formula & theory & interatomic distance from lutetium to the oxygen atom of the leaving ligand in the reactant [Å] & total Mayer-Wiberg bond order to the leaving ligand & compliance-based force constant of the bond that breaks [N/m] & sum of Bader atomic charges over the leaving ligand in the reactant [e] & electronic bond dissociation energy without fragment relaxation [kJ mol⁻¹] \\
\hline
gas-phase reaction Lu(OEt)3 → Lu(OEt)2 + OEt & PBE0-D3(BJ) & 1.991 & 0.91 & 319 & -0.74 & 439 \\